DFT results

PBE run on TiMoCoAl [Pmmm, #47], -3% biaxial strain in the (010) plane finished: cell parameter a = 3.109 angstrom, lattice constant b = 4.212 angstrom, c-axis lattice parameter = 4.155 angstrom, volumetric mass density = 7.011 g/cm3, mean distance to the closest neighbouring atom = 2.595 angstrom, smallest first-neighbour distance of cobalt = 2.595 angstrom
LDA+U run on titanium orthosilicate [F-43m, #216], +0.75% biaxial strain in the (001) plane finished: V/N = 21 Å^3/atom
PBE+D3(BJ) run on ZrSnAs2I2 [P2/m, #10] finished: cell parameter a = 6.600 angstrom, lattice constant b = 3.899 angstrom, c-axis lattice parameter = 6.893 angstrom, volumetric mass density = 5.744 g/cm3, mean distance to the closest neighbouring atom = 2.748 angstrom, conventional unit-cell parameter β = 91.22 degrees
MACE-MPA-0 (machine-learned potential) run on Mn6RuPtN2 [P4/mmm, #123], +0.75% biaxial strain in the (001) plane finished: E_strain = 1.058 meV/atom, ⟨σ_∥⟩ (tension positive) = 1.944 GPa
PBE run on Sr2ZrNbO6 [P4/mmm] finished: volumetric mass density = 5.409 g/cm3, mean distance to the closest neighbouring atom = 2.215 angstrom, cell parameter a = 4.117 angstrom, c-axis lattice parameter = 8.249 angstrom, mean Nb-site bond distance (CN = 5) = 2.042 angstrom
rVV10 run on ScBN2 [P-6m2], on the lattice of AlBN2 finished: mean distance to the closest neighbouring atom = 1.664 angstrom, mean Sc-site bond distance (CN = 3) = 1.664 angstrom
PBE+D3(BJ) run on arsenic [Cmce, #64], at 2 GPa finished: softest optical mode frequency at q = 0 (negative if unstable) = -35.97 cm⁻¹
PBEsol run on Mn2ZnHgSb4 [P-3m1] (remark: not the ground state) finished: volumetric mass density = 8.377 g/cm3, mean distance to the closest neighbouring atom = 2.672 angstrom, cell parameter a = 4.282 angstrom, c-axis lattice parameter = 21.54 angstrom, mean Mn-site bond distance (CN = 8) = 2.695 angstrom
SevenNet-0 (machine-learned potential) run on La2ScAlO6 [C2/m, #12] finished: formation energy from the elements = -3.4 eV atom⁻¹
GLLB-SC run on TiSiC2 [P3m1, #156], P3m1 order with 12% unlike pairs finished: computed band gap = 1.4 eV
GFN1-xTB (tight binding) run on GeSi7 [Amm2, #38], on the lattice of SnSi7 (remark: without LO-TO splitting) finished: highest phonon wavenumber at q = 0 (without LO–TO splitting) = 417 cm⁻¹
MACE-MPA-0 (machine-learned potential) run on Pb2HfTiO6 [P4/mmm, #123] (remark: without LO-TO splitting) finished: highest phonon wavenumber at q = 0 (without LO–TO splitting) = 718 cm⁻¹
PBE run on yttrium monoxide [F-43m, #216], -1% biaxial strain in the (110) plane finished: N(E) within ~0.2 eV of E_F = 0.749 states/eV per atom, avg. Fermi velocity v_F = 3.957 10⁵ m/s, E_strain = 1.931 meV/atom, ⟨σ_∥⟩ (tension positive) = -1.803 GPa
PBE run on Sc2InGaO6 [R3, #146], -2.25% uniaxial strain along [11-20] finished: cell parameter a = 5.339 angstrom, c-axis lattice parameter = 14.47 angstrom, volumetric mass density = 5.252 g/cm3, mean distance to the closest neighbouring atom = 2.026 angstrom, smallest first-neighbour distance of indium = 2.132 angstrom, distance from In to its farthest first-shell neighbor = 2.318 angstrom
MACE-MPA-0 (machine-learned potential) run on Cd2SeSO8 [Amm2] (remark: without LO-TO splitting) finished: highest phonon wavenumber at q = 0 (without LO–TO splitting) = 1088 cm⁻¹
MACE-MPA-0 (machine-learned potential) run on ScN [P63/mmc], started as NiAs type finished: θ_D from elastic constants = 753.5 K; vs expt.: ScN (Fm-3m): Debye temperature 721 K